Calculations on tetragonal indium metal [I4/mmm] (under uniaxial strain of -2% in the [001] direction) with r2SCAN yield a computed electronic band gap of 0.00 eV. In the lab, unstrained In (I4/mmm) shows a band gap of 0 eV (a metal, no gap). Calculations on hexagonal Ta3Ti2CN4 [P-6m2] (constrained to the Ta3V2CN4 lattice) with WC yield a computed electronic band gap of 0.00 eV. With PBEsol, we obtain for monoclinic Ba2OBrI [C2/m] (constrained to the Sr2OBrI lattice) (remark: doubtful: two programs disagree under PBEsol) a computed electronic band gap of 2.84 eV. Calculations on tetragonal Hf2GeN4 [I-42d] (under uniaxial strain of -2.4% in the [001] direction) with DD-RSH-CAM yield a computed electronic band gap of 3.05 eV. Calculations on orthorhombic aluminium tetraoxycarbide [Cmc21] (biaxially strained by +1% in the (001) plane) with r2SCAN+D3(BJ)-ATM yield a computed electronic band gap of 4.34 eV. With r2SCAN, we obtain for monoclinic Mg2Pt [C2/c] a computed electronic band gap of 0.00 eV. Calculations on cubic V3Mo [Fm-3m] with M11-L yield a computed electronic band gap of 0.00 eV. With HSE06, we obtain for monoclinic InAl3Sb4 [Cm] a computed electronic band gap of 1.55 eV. With M06-SX, we obtain for K2NiF4-type calcium orthosilicate [I4/mmm] a computed electronic band gap of 6.50 eV. With M08-HX, we obtain for tetragonal platinous sulfide a computed electronic band gap of 4.16 eV. In experiments on PtS (P42/mmc), the band gap is 0.64 eV (thermal gap). Calculations on monoclinic Na2LaScTe4 [P2/m] with HSE06 yield a computed electronic band gap of 1.73 eV. Calculations on tetragonal Ba2RuRhSn2 [P-4m2] with PBEsol yield a computed electronic band gap of 0.00 eV. With r2SCAN, we obtain for tetragonal calcium magnesium dioxide [P4/nmm] a computed electronic band gap of 3.56 eV. With HSEsol, we obtain for monoclinic HgTlGaSnBr4 [Cm] a computed electronic band gap of 1.79 eV. Calculations on monoclinic Rb2KInIBr3 [Pm] with r2SCAN yield a computed electronic band gap of 3.42 eV. With vdW-DF, we obtain for trigonal MoSi2C3 [P3m1] a computed electronic band gap of 0.00 eV.